Computed values

According to r2SCAN meta-GGA, an O atom (bonded to 2 In and 1 Ga; 3.87 Å from the defect) at an O vacancy holding one H (charge +1; as H on metal; the missing O was bonded to 2 In and 1 Ga; nearest metals Ga at 1.8 Å, In at 2.3 Å, In at 2.4 Å, Ga at 3.3 Å and Zn at 3.4 Å) in low-density amorphous structure of InGaZnO4 at 4.75 grams per cubic centimetre (remark: not checked against measurements; a learned potential made the glass; without the cell's charged background, about 0.2 eV higher per unit of positive charge; with the core hole its sign may differ) has an initial-state O 1s binding-energy shift (relative to its element's mean in the defect-free film) of 0.06 eV and an initial-state O 1s binding-energy shift (relative to the same atom without the defect) of 0.18 eV.

According to harmonic transition-state theory on rev-vdW-DF2, the reaction Mo((CH3)3CN)* + O* → Mo(CH3C(CH2)(CH3)N)* + OH* on Mo(110) (remark: this method missed its lab check on barriers; a bond is so stretched that an adsorbate may be little more than its pieces; a ligand is bound by another atom than usual; the barrier may be far too high, as the path may not begin at the reactant's lowest pose) has a log10 of the forward rate constant in s⁻¹ (200 °C, per site at unit coverages) of -5.9, a log10 of the forward rate constant in s⁻¹ (300 °C, per site at unit coverages) of -2.7 and a log10 of the forward rate constant in s⁻¹ (400 °C, per site at unit coverages) of -0.4.

According to a collision-limit estimate on PBE0-D3(BJ) with Lindemann falloff, the gas-phase reaction SiCl3N(C(CH3)(NCH(CH3)2))(CH(CH3)2) → SiCl3N(C(CH3)(NCHCH3))(CH(CH3)2) + CH3 (remark: not checked against measurements) has a log10 of an upper bound on the rate constant in s⁻¹ (300 °C, in 100 Pa of N2) of -7.9.

According to a mean-field microkinetic model on r2SCAN+rVV10//rev-vdW-DF2 (worse than guessing on published processes), thermal ALD of IrSi on Si-terminated IrSi(011) (axes b < a < c) from Ir(CH2CHCH2)3, then Si3H8 (doses: 10 Pa for 2 s then 100 Pa for 10 s, with 5 s purges) (remark: this model missed its lab check; growth from the precursor alone may be false; the model has no sink for the precursor's carbon, so any that stays limits growth; unlimited, CVD-like growth from an endless supply of gas, off the film's composition, with solid C favoured) has a net Ir growth per cycle (300 °C) of 3.8 atoms/nm², a net Si growth per cycle (300 °C) of 6.4 atoms/nm², a net Ir growth per cycle (400 °C) of 52 atoms/nm² and a net Si growth per cycle (400 °C) of 86 atoms/nm².

According to PBEsol ΔSCF on r2SCAN+rVV10 geometries, an N atom (bonded to 2 H and C, and to Si of the surface) of intact adsorbed aniline on adsorbate-free (111) surface of CoSi2 with Si/Co/Si as its top three atomic layers (coverage 0.91 per nm²) (remark: its lab check passed, but had no case like this) has a core-level N 1s binding energy (from the Fermi level, calibrated to one measured line) of 400.96 eV.

According to optB88-vdW//r2SCAN+rVV10, MoO2Cl2 adsorbed on a full inhibitor layer of phenol (bound by phenol → C6H5O* + H*; 1.7 per nm²) on amorphous Si3N4 with 4.3 NH2 and 4.3 NH per nm² (1.16 nm² cell) (remark: not checked against measurements; one patch of a glass that a learned potential made; the slab has a lower form) has a molecular adsorption energy (negative if bound) of -1.40 eV.

At the r2SCAN+rVV10 level, tetragonal P42/nmc ZrO2 with Sn substituting 25% of the cations (stress-free, one quasi-random Zr24Sn8O64 cell) (remark: the tetragonal cell is distorted, and is tetragonal only on average) shows an effective coordination number of Sn of 5.7, a mean bond length of Sn of 2.059 Å, an effective coordination number of Zr of 6.3, a mean bond length of Zr of 2.139 Å, an effective coordination number of O of 3.1 and a mean bond length of O of 2.119 Å.

At the scalar-relativistic r2SCAN level, a neutral Be atom interacting with a neutral Pb atom in vacuum (lowest electronic state found, spin-unrestricted) shows a net number of unpaired spins (0.45 Å apart) of 0.00, a net number of unpaired spins (0.5 Å apart) of 0.00, a net number of unpaired spins (0.6 Å apart) of 2, a net number of unpaired spins (0.7 Å apart) of 2, a net number of unpaired spins (0.8 Å apart) of 2 and a net number of unpaired spins (0.9 Å apart) of 2.